DFT results

HfO2(001) (monoclinic, clean surface), surface Hf atom (bonded to 5 O, and to F of the adsorbate; 0.8 Å below the adsorbate-free surface's top heavy atom) beside reacted F2 (split into 2 × F (on Hf)), adsorbed at a surface density of 0.95 × 10¹⁴ per cm² | r²SCAN ΔSCF on r²SCAN+rVV10 geometries (remark: its lab check passed, but had no case like this; the surface is metastable, as it has a lower form; other products may be lower; less sure for a transition metal in a compound) | hafnium 4f7/2 core-electron binding energy shift (ΔCEBE) from the same level in the substrate: -0.03 eV | Hf 4f7/2 CLS in the initial-state approximation, relative to the substrate peak: -0.39 eV | final-state (screening) contribution to the Hf 4f7/2 binding energy shift from the substrate line: 0.36 eV